Simulation summary

With DFT-HSE06, we obtain for tetragonal Ga3 Lu1 Zn1 in #107 a V/N of 18.5 Å³ per atom.
With GFN1-xTB (tight binding), we obtain for cubic Be3 Hg1 Te4 in #215 (-1.5% equibiaxial strain in (110)) a V/N of 23.4 Å³ per atom.
With BEEF-vdW, we obtain for rhombohedral Au2 Ba1 Rh1 in #166 a V/N of 26.2 Å³ per atom.
Calculations on Zr3TaN in Pm-3m with DFT-PBEsol yield a V/N of 17.6 Å³ per atom.
Calculations on CsAlSi in P63/mmc with vdW-DF3-opt2 yield a V/N of 32.1 Å³ per atom.
With PET-OMAD-S (machine-learned potential), we obtain for hexagonal La1 P1 Pt1 in #187 a V/N of 20.6 Å³ per atom.
Calculations on trigonal Rh9 Ti1 V2 in #164 with DFT-r2SCAN yield a V/N of 13.6 Å³ per atom.
With rev-vdW-DF2, we obtain for monoclinic F6 Mg1 Ti1 in #12 a V/N of 13.9 Å³ per atom.
Calculations on orthorhombic Pb3 Se1 Te2 in #71 with DFT-PBEsol yield a V/N of 31.7 Å³ per atom.
Calculations on monoclinic Ge1 O8 Sn2 Zn2 in #5 with DFT-r2SCAN yield a V/N of 11.7 Å³ per atom.
Calculations on rhombohedral Ag3 Ni2 in #166 with HISS (remark: doubtful) yield a V/N of 15.5 Å³ per atom.
With DFT-r2SCAN, we obtain for orthorhombic Re1 W2 in #65 a V/N of 15.5 Å³ per atom.